## Ga₂Au (space group I4/mmm), Cd_Ga, -1% biaxial strain in the (001) plane, 1/16 doping
vdW-DF-C09 results
density of electronic states g(E) within roughly 0.4 eV on either side of the Fermi level: 0.307 states/eV per atom

## CoSn2 (space group I4/mcm), Pd substituting for Co, 1 in 8
r2SCAN+rVV10 results
density of electronic states g(E) within roughly 0.4 eV on either side of the Fermi level: 0.459 states/eV per atom

## GaAu (space group Pnma), Si_Ga, 25% Si substitution
TPSS results
density of electronic states g(E) within roughly 0.4 eV on either side of the Fermi level: 0.290 states/eV per atom

## Al₃Co₂ (space group I4/mmm), neutral V_Co, 25-atom supercell
DFT (LDA) results
density of electronic states g(E) within roughly 0.4 eV on either side of the Fermi level: 0.460 states/eV per atom
spin polarization ratio near the Fermi energy: 0.97 %
total spin magnetic moment of the cell: 2.267 Bohr magnetons
largest single-site spin moment (m_max): 0.494 Bohr magnetons

## Au5Ag4Zn4 (space group P-1)
DFT-HSE06 results
remark: doubtful
density of electronic states g(E) within roughly 0.4 eV on either side of the Fermi level: 0.272 states/eV per atom

## BiAuPd₄Mg₂ (space group R3̄m), neutral V_Au, 32-atom supercell
HSEsol results
density of electronic states g(E) within roughly 0.4 eV on either side of the Fermi level: 0.312 states/eV per atom

## Cu₄PtLa (space group F4̄3m), Zn_Pt, 1 of 4 replaced
rev-vdW-DF2 results
density of electronic states g(E) within roughly 0.4 eV on either side of the Fermi level: 0.443 states/eV per atom

## Ir₅Mo₄Mg (space group P4/mmm)
TM results
remark: doubtful
density of electronic states g(E) within roughly 0.4 eV on either side of the Fermi level: 0.653 states/eV per atom